Computed values

formula & system & theory & remark & principal ¹⁷⁷Hf hyperfine value (smallest in size) [MHz] & principal ¹⁷⁷Hf hyperfine value (middle in size) [MHz] & principal ¹⁷⁷Hf hyperfine value (largest in size) [MHz] \\
\hline
ferroelectric orthorhombic hafnium oxide & F–Y defect pair (F_O–Y_Hf), charge -1, spin 1/2, on the O site with 3 Hf at a mean 2.10 Å, about C1 symmetry, nucleus: Hf with 7 O at 2.04 to 2.27 Å, 5.75 Å from the atom with the most spin & HSE06 & hardly checked against measurements for such a metal; this charge is never the stable one; the electron may be partly the host's own; the orbital term is left out, and may be large; the isotropic part lacks core polarization & 14.1 & 14.6 & 15.5 \\